{"compound": "Y2SnTe4", "space_group": "C2/m", "system": "(001) slab, slab thickness = 20.3 Å", "method": "rev-vdW-DF2", "theoretical minimum direct band gap [eV]": 0.533}
{"compound": "Rb4SSe", "space_group": "P4/mmm", "system": "(101) surface, 4.5 Å film", "method": "r2SCAN", "theoretical minimum direct band gap [eV]": 2.133}
{"compound": "scandium oxyiodide", "space_group": "C2/m", "system": "freestanding sheet, 2 layers thick", "method": "HSE06+D3", "theoretical minimum direct band gap [eV]": 3.329}
{"compound": "Mg2Cd3SeTe4", "space_group": "R3m", "method": "HSE06", "theoretical minimum direct band gap [eV]": 1.489}
{"compound": "CaH2F4", "space_group": "Fddd", "method": "r2SCAN", "theoretical minimum direct band gap [eV]": 8.640}
{"compound": "K2CuIrH6", "space_group": "P-3m1", "method": "r2SCAN", "theoretical minimum direct band gap [eV]": 2.026}
{"compound": "HgGeSe", "space_group": "P21/m", "system": "(010) slab, slab thickness = 4.0 Å", "method": "r2SCAN", "theoretical minimum direct band gap [eV]": 1.311}
{"compound": "In3GaAl2N6", "space_group": "C2", "system": "(100) surface, 14.9 Å film", "method": "HSEsol", "theoretical minimum direct band gap [eV]": 2.010}